First-principles data

We ran r2SCAN on Mo dissolved in cubic Ni₃Si in Pm3̄m (chemical-potential range limited by precipitation of the pure elements or by vacancies forming spontaneously, without other compounds as competing phases) (remark: this method missed its lab check; this route is in doubt) and found that its equilibrium activation energy Q for diffusion via Ni vacancies in the Ni-rich limit, measured from its lowest-energy site is 3.80 eV and its equilibrium activation energy for diffusion by the Ni vacancy mechanism, relative to its most stable site (Si-rich limit) is 1.80 eV.
We ran RPBE on Na at the coincidence-site-lattice interface Cu(111)/bcc Ta(110) (areal solute density 1/0.78 nm⁻², commensurate 14:10 surface cells, θ = 10.2°, ε(Ta) = 3.1%, -2.7%) (remark: the same calculation in r2SCAN missed its lab check; an idealized interface, with no sites tried inside the Ta; the conductor would break within itself first) and found that its free-surface minus interface segregation energy per solute atom (Rice-Wang, negative = embrittling), with the solute on the Ta fracture surface is -1.95 eV.
When an O atom (neighbours Ga at 2.07 Å (which has 5 O), In at 2.13 Å (6 O), In at 2.16 Å (6 O), In at 2.27 Å (6 O)) in amorphous oxide with a metal composition of In:Ga:Zn = 3:2:1 (defect-free, melt-quenched sample 7, broadened by 1 eV, energy scale aligned to the experimental peak of ZnO) is calculated with r²SCAN with half a core hole (remark: such values missed their lab check; a learned potential made the glass), the O K-edge absorption onset at a cross section of 0.25 Mb is 531.77 eV, the O K-edge XAS centroid (528–548 eV) is 538.69 eV, the O K-edge XANES peak energy (peak 1 of 2) is 533.9 eV and the energy of the 2nd of 2 maxima in the oxygen K-edge X-ray absorption spectrum is 539.6 eV.
We ran r²SCAN+rVV10 on H-terminated Ge(111) (one H per top Ge atom) with 0.8 HCl per nm² adsorbed (cell area 1.25 nm²) (remark: a rebuilt layer, which a real surface needn't reach; this method missed its lab check on level shifts) and found that its highest occupied energy level in the top half of the slab with respect to vacuum is -5.08 eV and its vacuum-referenced CBM projected on the upper half of the slab is -4.26 eV.